wolframite-type scandium niobate; TASK; theoretical direct–fundamental bandgap difference (TASK) 0.06 eV
B<sub>2</sub>GdRu<sub>3</sub> (P6/mmm); r2SCAN meta-GGA; highest magnetic moment on any atom 7.12 Bohr magnetons; saturation magnetisation μ_0M_s 0.95 T; absolute value of the spin polarization at E<sub>F</sub> 19 %; energy advantage of parallel spin alignment over the best alternative arrangement 33 meV per magnetic atom
Al<sub>2</sub>Cu<sub>2</sub>S<sub>3</sub>Te (C2); derived from AMSET without the carriers' screening of phonons (r²SCAN's bands fitted to HSE06's, with spin-orbit coupling), and from the phonons' Boltzmann equation (r²SCAN); figure of merit zT at 600 K and optimal hole doping, with κ<sub>l</sub> scaled from its 300 K value 0.298
beta-lead tellurite; r²SCAN+rVV10; bulk modulus 44 GPa
C<sub>2</sub>TiV (R-3m); r²SCAN, for the best-conducting or the mean polarisation (remark: above a zero of ε1 at 1.18 eV that is too damped to count); energy ħω_pl of the lowest plasma resonance (highest-conductivity or mean polarisation) 12.48 eV
LiGeTe2 (P-1), (012) surface; r2SCAN meta-GGA (remark: perhaps lowered by a distortion); surface energy per unit area 0.33 J/m2
Ag<sub>2</sub>PrSi<sub>2</sub> (I4/mmm); r²SCAN with the coupling to phonons; γ (r2SCAN, with SOC correction if any) 3.48 mJ/(mol K²)
Cu2CdO4 (I41/a); AMSET without the carriers' screening of phonons (r²SCAN's bands fitted to HSE06's, with spin-orbit coupling); relative contribution of polar optical phonons to electron scattering in the pure crystal at 600 K 98 %; AMSET n-type PF_best/PF_worst at 600 K and the optimal doping for the best axis 1.5; peak n-type thermoelectric power factor S²σ at 600 K along the most favorable axis, from AMSET 15.4 μW/(cm K²); n-type electrical conductivity from AMSET at a carrier density of 10¹⁹ cm⁻³ and T = 600 K 14 S/cm; electron mobility at n = 10¹⁹ cm⁻³ and 600 K (AMSET) 9 cm2/V·s
Zr2Co2Zn (P4/mbm); r²SCAN+rVV10; highest magnetic moment on any atom 1.16 Bohr magnetons; saturation magnetisation μ_0M_s 0.00 T; absolute value of the spin polarization at E<sub>F</sub> 0.00 %; energy advantage of parallel spin alignment over the best alternative arrangement -11 meV per magnetic atom
Pd5AlSb (Pnma); r2SCAN meta-GGA; average volume per atom 15.6 Å3/atom
CuRbTe<sub>3</sub>Zr (Cmcm); r2SCAN meta-GGA; bulk modulus 27 GPa
FeGe2 (I4/mcm); r2SCAN meta-GGA; net spin moment 0.00 μ_B/atom